First-principles data

(0001) face of β-Si3N4 bearing 6.0 NH2 and 6.0 NH per 100 Å², reaction B-N-H* + BCl3 → B-N-BCl2* + HCl (next cycle's ligand exchange; following N-H* + BCl3 → N-BCl2* + HCl and then N-BCl2* + NH3 → N-BCl(NH2)* + HCl and then N-BCl(NH2)* + NH3 → N-B(NH2)2* + HCl; the grafted B is bonded to one NH of the surface), 1.50 nm² supercell
functional: HSE06-D3(BJ)//r2SCAN+rVV10
remark: not checked against measurements
adsorption energy before reaction (negative if bound): -1.66 eV
reaction energy (from the separated reactants to the separated products): -0.73 eV
reaction energy (from the separated reactants to the adsorbed products, before desorption): -1.56 eV
desorption energy of the gaseous product: 0.83 eV

hydroxylated (-111) surface of monoclinic HfO2 with 2.3 terminal OH/nm² and 2.3 bridging OH/nm², band of the O-H stretch of hydrogen-bonded OH bonded to two Hf (one mode per cell) at the reacting site before the step O-H* + Ru(EtCp)(dmpd) → O-Ru(EtCp)* + Hdmpd (dmpd = 2,4-dimethylpentadienyl), cell area 1.3 nm²
functional: DFT-PBEsol
mean length of the stretching bonds: 1.030 Å

isolated Ta_ad on W(110) (biaxial tension, ε = 3%)
functional: transition-state theory on r2SCAN+rVV10
remark: not checked against measurements
rate per path of hopping in the easiest direction (25 °C): 0.047 s⁻¹
rate per path of hopping in the easiest direction (100 °C): 24 s⁻¹
rate per path of hopping in the easiest direction (250 °C): 29000 s⁻¹
rate per path of hopping in the easiest direction (400 °C): 1.5e+06 s⁻¹

Re (P63/mmc), free-standing 1.9 nm thick (10-11) film, 18 atomic layers, both faces Re-terminated and cut 0.35 Å above the next layer, 300 K, current along [11-2-3]
functional: PBEsol + non-self-consistent spin-orbit coupling on rescaled r2SCAN geometries
remark: not checked against measurements
ballistic conductance per width: 11.6 G₀/nm
ballistic conductance per cross-sectional area: 0.477 ×10¹⁵ S/m²
ratio to the bulk's ballistic conductance per area: 0.483
ratio to the bulk's conductivity (at the same constant relaxation time): 0.190

AlRu (No. 221), Ru randomly substituted for Al, 2.8 per 100 lattice sites, i.e. 6% of the Al sublattice, ferromagnetic initialization, static lattice, directionally averaged, two-current model
functional: r2SCAN + Kubo-Greenwood on PBEsol geometries
remark: spin mixing could raise it; this functional tends to overestimate metals' moments
residual resistivity: 19.0 μΩ cm
residual resistivity per defect concentration: 6.7 μΩ cm per % of sites

aqueous cleavage of the Si-Si bond of SiF-Si across the dimer of a nine-atom cage cut from Si(100) and capped with H (a cluster model of silicon) by F⁻, microsolvated by 3 extra waters, 1 mol/L etchant, associative route
functional: ωB97M-V/C-PCM//B3LYP-D4
remark: this method missed its lab check; the change with temperature is unreliable
log10 of the Eyring rate per bond in s⁻¹ (80 °C, 1 mol/L of etchant): 6.5

O-covered 4H-SiC(11-20) (bare starting surface, 7.5 O nm⁻²), 1.07 nm² surface cell
functional: r2SCAN+rVV10
remark: a rebuilt layer, which a real surface needn't reach; from a provisional projection
mean ICOHP of the intact back bonds to C before the modification (surface Si bonded to 1 O of the added atoms): -7.27 eV
mean ICOHP of the intact back bonds to C after the modification (surface Si bonded to 1 O of the added atoms): -7.40 eV

single Rh-on-Al antisite defect 2.2 Å under the RhAl(110) surface with Al/Rh termination
functional: rev-vdW-DF2
remark: this method missed its lab check on pure metals
substitution energy (Rh taken from solid Rh, Al returned to solid Al): 3.01 eV
segregation energy (from the like site 4.3 Å deep, negative if this site is favored): -0.08 eV

CH3OH adsorbed on Ru(0001) precovered with 2.9 PF3 per nm², 1.02 nm² cell
functional: RPBE//rev-vdW-DF2
remark: the same calculation in rev-vdW-DF2 missed its lab check on clean surfaces
adsorption energy (negative if bound): -0.20 eV
change in adsorption energy from the clean surface (positive if weaker): -0.08 eV

ligand-exchange pathway from HfCl4 + SiF4 to HfCl3F + SiClF3 in the gas phase
functional: ωB97X-D3(BJ)
Hf-F distance (new bond in the first product): 1.89 Å
Hf-F Mayer bond order (new bond in the first product): 1.05
Hirshfeld charge on the Hf in the first product: 0.76 e
Si-Cl distance (new bond in the second product): 2.00 Å
Si-Cl Mayer bond order (new bond in the second product): 1.28
Hirshfeld charge on the Si in the second product: 0.59 e

splitting of chemisorbed CH2N into adsorbed CH2 and a nitrogen adatom on Al-terminated Ni2Al3(10-11)
functional: RPBE//rev-vdW-DF2
remark: a structure isn't fully relaxed
activation barrier from the adsorbed reactant: 1.05 eV

surface reaction NH3* + F* ⟶ NH2* + HF* on the Ir(100) slab
functional: harmonic transition-state theory on rev-vdW-DF2
remark: this method missed its lab check on barriers
log10 of the backward rate constant in s⁻¹ (300 °C, per site at unit coverages): 4.8

monoclinic ZrO2 (No. 14), Y_{Zr}-Cl_{O} complex, charge -1, spin 1/2, on the O site with 3 Zr at a mean 2.09 Å, about C1 symmetry, nucleus: Zr with 7 O at 2.06 to 2.29 Å, 5.56 Å from the atom with the most spin
functional: DFT-HSE06
remark: hardly checked against measurements for such a metal; much of the isotropic part may be the PAW potential's error; the isotropic part is numerically unsure by about 3 MHz; the orbital term is left out, and may be large; the isotropic part lacks core polarization
isotropic ⁹¹Zr hyperfine coupling a: -5.55 MHz

rutile GeO2, N_{O}-N_{O} complex, charge +2, C1 symmetry, further mode above the host's phonon bands: the highest of 2, largest on an O with 3 Ge as neighbours
functional: DFT-r2SCAN
harmonic wavenumber: 969 cm-1

surface reaction SiClI3_ads → SiClI2_ads + I_ads on tetragonal MoSi2(110) terminated by both Mo and Si atoms
functional: rev-vdW-DF2
remark: not checked against measurements
reaction energy (each species adsorbed separately): -0.80 eV

(0001)-oriented GaN with NH2 (θ = 0.75) and NH3 (θ = 0.25) preadsorbed on separate top Ga atoms, plus HF adsorbed at an areal density of 3.8 × 10¹⁴ cm⁻², removal of one surface atom as GaF3(g), 1.05 nm² surface cell
functional: rev-vdW-DF2//r2SCAN+rVV10
remark: not checked against measurements; an upper bound; the polar slab has an unscreened field
removal energy (at the easiest site found, with any ligands taken from the surface): 6.96 eV

zircon (ZrSiO4), interstitial Li (Li_{i}) diffusion, path: the lowest for long-range travel along one line, charge +1
functional: DFT-PBEsol
remark: not checked against measurements
migration barrier: 0.06 eV
migration volume (positive if pressure raises the barrier): -0.4 Å³
slope of the migration barrier with tensile biaxial strain in the (001) plane: 4 meV/%
slope of the migration barrier with tensile strain under uniaxial stress along [100] (minimum over orientations): -15 meV/%
slope of the migration barrier with tensile strain under uniaxial stress along [100] (maximum over orientations): 19 meV/%

NbB2 (No. 191), Os diffusion by exchange with a vacancy, Nb-site substitutional–vacancy pair, vacancy also on the Nb site
functional: DFT-r2SCAN
remark: this method missed its lab check; the ideal crystal is unstable in this method
activation energy of diffusion at a fixed vacancy concentration: 4.52 eV

cubic diamond (C), O_{C}-Be_{C} complex, charge +1, spin 1/2, about Cs symmetry, nucleus: O with 3 C at 1.59 to 1.61 Å and 1 Be at 1.64 Å, part of the defect, 2.73 Å from the atom with the most spin
functional: DFT-HSE06
isotropic ¹⁷O hyperfine coupling a: 3.84 MHz
axial ¹⁷O hyperfine coupling b (A∥ = a + 2b): -1.30 MHz
quadrupole coupling eQVzz/h of ¹⁷O: 8.26 MHz
field-gradient asymmetry η: 0.03
net spin on the atom (in its Voronoi cell): 0.006 electrons
net p spin on the atom (in its PAW sphere): 0.005 electrons

NiCl_ad on the NiSi(111) facet terminated by both Ni and Si and already bearing CH3 at a surface density of 5.2 nm⁻², surface cell area 1.16 nm²
functional: RPBE//rev-vdW-DF2
remark: the same calculation in rev-vdW-DF2 missed its lab check on clean surfaces
formation energy (against Ni(s), HCl(g) and H2(g)): -0.59 eV
change in adsorption energy from the clean surface (positive if weaker): 1.02 eV

a-InZnO (In:Zn = 1:1), In atom (bonded to 6 O at 2.10 to 2.34 Å), quenched structure 6, no defects
functional: HSE06 on r2SCAN geometries
remark: such values missed their lab check, which had only other elements; a learned potential made the glass
quadrupole coupling C_Q of ¹¹⁵In: -282 MHz

2H-MoTe2 (space group P63/mmc) with Sb replacing 2.08% of the Te atoms (5.4×10²⁰ cm⁻³), layered bulk crystal, periodic neutral dopants, pristine r2SCAN+rVV10 cell, no SOC
functional: TASK on r2SCAN+rVV10 geometries
remark: not checked against measurements
number of free holes per dopant: 1

nitrogen substituting for oxygen together with added hydrogen near the amorphous HfO2/amorphous InGa3Zn2O8 interface, a-InGa3Zn2O8 side of interface 1, d = 2.3 Å
functional: DFT-HSE06
remark: one site in one model; includes a wider rearrangement of the stack; not checked against measurements
binding energy (positive if bound) relative to interstitial H 4.9 Å into the amorphous InGa3Zn2O8 (Fermi level at the CBM of amorphous InGa3Zn2O8): 1.44 eV

RuSi (Pm-3m), Na migration by the vacancy mechanism, on Ru's site, paired with a vacancy of Ru
functional: DFT-r2SCAN
remark: this method missed its lab check; an upper bound; sensitive to the numerical settings
activation energy of diffusion at a fixed vacancy concentration: 3.56 eV